Calculated properties

A zinc-for-aluminum substitution (Zn$_{\mathrm{Al}}$) in w-AlN (charge 0, spin 1/2, about C3v symmetry, nucleus: N with 3 Al at 1.85 to 1.89 Å and 1 Zn at 1.97 Å, 3.3 Å from the atom with the most spin, mean of 3 alike) was studied in DD-PBE0 on HSE06 geometries, where its ¹⁴N isotropic hyperfine coupling constant equals 1.84 MHz, its ¹⁴N anisotropic hyperfine constant b (A∥ = a + 2b) equals 2.88 MHz, its ¹⁴N quadrupole coupling constant e²qQ/h equals 0.93 MHz and its N↑ − N↓ in the atom's Voronoi cell equals 0.053 electrons.
a short-circuited TiN(111)/Hf$_{0.5}$Zr$_{0.5}$O$_2$(001)/TiN(111) capacitor with a polar Pca2_1 film and Ti-terminated electrodes (8-cation-layer single-domain film, chemically ordered alloy, rock-salt TiN electrodes strained to match it, abrupt interfaces, polarization relative to cubic fluorite, H-enriched top interface (1/2 atom added per outermost cation), polarized toward the bottom electrode) was studied in LDA on r²SCAN+rVV10 geometries (remark: not checked against measurements; the film became distorted at an interface), where its out-of-plane electric field in the film (negative when opposite to the polarization) equals -3.0 MV/cm.
C on O's site next to Sr on Zr's site in monoclinic ZrO2 (space group P21/c) (charge +2, on the O site with 3 Zr at 2.05 to 2.16 Å, atom: Sr with 6 O at 2.34 to 2.48 Å and 1 C at 2.95 Å, part of the defect) was studied in r2SCAN, where its Sr Bader charge q (ground state) equals 1.58 e.
The reaction O-GaMe2* + glycol → O-GaMe(OCH2CH2OH)* + CH4 (co-reactant's ligand exchange; following O-H* + GaMe3 → O-GaMe2* + CH4; the grafted Ga is bonded to one O and one OH of the surface) on α-cristobalite SiO$_2$(101) surface with 4.9 single silanol groups/nm² (slab area 1.63 nm² per cell) was studied in r²SCAN+rVV10, where its TS bond length of the new Ga-O bond equals 2.00 Å, its TS bond length of the new H-O bond equals 1.24 Å, its TS bond length of the new H-C bond equals 1.36 Å, its interatomic O-H distance at the TS for the shorter of two bonds that break equals 1.16 Å, its interatomic O-H distance at the TS for the longer of two bonds that break equals 1.28 Å and its TS bond length of the scissile Ga-C bond equals 2.12 Å.
A C atom (bonded to 2 H, O and C; one of 3 alike) of intact adsorbed (3-aminopropyl)triethoxysilane on clean Mo(110) (0.65 nm⁻² coverage) was studied in PBEsol ΔSCF on r²SCAN+rVV10 geometries (remark: its lab check passed, but had no case like this), where its C 1s core-level binding energy relative to E$_F$ (calibrated against one experimental peak) equals 286.52 eV.
Within RPBE + harmonic transition-state theory on rescaled rev-vdW-DF2 geometries and vibrations, near-surface diffusion of O away from the bulk in Ni/Si-terminated NiSi(010) (b < a < c setting, least strongly bound O of an adlayer of 10.4 nm⁻² (6/cell), others kept on the surface, most stable subsurface site (≤ 2.15 Å deep) → most stable surface site) (remark: not checked against measurements; a whole plane shifted sideways, so it may depend on the slab's size; metastable, as a structure with another adatom moved lies lower) is found to have a log₁₀(k/s⁻¹) at 200 °C of 2.3, a log₁₀(k/s⁻¹) at 300 °C of 4.2 and a log₁₀(k/s⁻¹) at 400 °C of 5.5.
the splitting of surface-bound Si$_3$H$_8$ into adsorbed SiH$_3$SiHSiH$_3$ and one hydrogen adatom on the silicon-terminated (111) face of NiSi$_2$ precovered with 15.6 nickel atoms per square nanometer (cell cross-section 1.15 nm^2) was studied in harmonic transition-state theory on RPBE//rev-vdW-DF2 (remark: the surface itself rearranges; an adsorbate has partly split; an adsorbed state may be short-lived; the barrier may be far too high, as the path may not begin at the reactant's lowest pose), where its log10 of the reverse rate constant in s⁻¹ at 300 °C, per site at unit coverages equals 13.1.
an extra Co atom in amorphous SiO2 with one OH group to six Si (charge +2, Fermi level at mid-gap, mean over cells' lowest sites) was studied in r²SCAN+rVV10 on r²SCAN geometries (remark: not checked against measurements; the glass is a bond-switching model), where its insertion energy relative to bulk Co equals 2.91 eV and its E$_{sol}$ (ref. free Co atom) equals -1.99 eV.
Interstitial P in TiN (space group Fm-3m) (most stable site, P takes a site of N and pushes that atom out, P next to 6 Ti and 2 N, host N displaced off the lattice sites) was studied in r2SCAN, where its smallest ħω of the three localized P modes in a rigid host lattice equals 52 meV, its P LVM energy (middle of 3 modes, fixed host) equals 59 meV and its ħω_max of the three P modes (fixed host) equals 61 meV.
Within LC-ωPBE-D3(BJ)/SMD//B3LYP-D4 with no outer waters, the aqueous conversion of [Ru(C2H4NO2)(OH)3(H2O)] (octahedral, triplet, ligand bound by 1 amine N and 1 carboxyl O) to [Ru(C2H4NO2)(OH)3(H2O)2] (octahedral, singlet, ligand bound by 1 amine N) (balanced by liquid water; ligand, in any protonation state: glycinate) (remark: not checked against measurements) is found to have a standard Gibbs energy change (ΔG°, 25 °C) of 64.7 kJ/mol.
A complex of a beryllium-for-gallium substitution and a titanium-for-gallium substitution (Be$_{\mathrm{Ga}}$–Ti$_{\mathrm{Ga}}$) in monoclinic Ga$_2$O$_3$ (charge +1, spin 1/2, on the Ga site with 4 O at a mean 1.84 Å and the Ga site with 6 O at a mean 2.00 Å, about Cs symmetry, nucleus: O with 1 Be at 1.92 Å and 2 Ga at 2.10 Å, with the most spin) was studied in HSE06, where its smallest-magnitude principal value of the ¹⁷O hyperfine tensor equals 81.1 MHz, its ¹⁷O A-tensor eigenvalue of intermediate magnitude equals 82.0 MHz, its principal component of A(¹⁷O) with the largest absolute value equals -318 MHz and its core correction A$_{1c}$ to the ¹⁷O Fermi-contact hyperfine coupling equals 114 MHz.
A complex of a zirconium-for-yttrium substitution and an yttrium monovacancy (Zr$_{\mathrm{Y}}$–V$_{\mathrm{Y}}$) in bixbyite O$_3$Y$_2$ (charge -1, spin 1/2, on the Y site with 6 O at a mean 2.28 Å and the Y site with 6 O at a mean 2.28 Å, about C1 symmetry, nucleus: O with 3 Y at 2.15 to 2.20 Å, 3.19 Å from the atom with the most spin) was studied in HSE06 (remark: this charge is never the stable one), where its p-projected spin magnetization within the atom's PAW sphere equals 0.021 electrons.